Simulation summary

| formula | system | method | remark | domain wall formation energy per unit area [mJ/m²] | areal energy barrier for the whole domain wall to move by one step, oxygen not leaving its cation tetrahedron [mJ/m²] | ΔP across the wall (O staying in its cation tetrahedron) [μC/cm2] |
|---|---|---|---|---|---|---|
| (010) 180° domain wall in orthorhombic Pca21 HfO2 | tetragonal displacement pattern conserved, polar layers translated by 1/2 unit cell, (ε_a, ε_b) = (0%, -3%) perpendicular to P | DFT (r2SCAN) | not checked against measurements | 470.7 | 62.0 | 114.9 |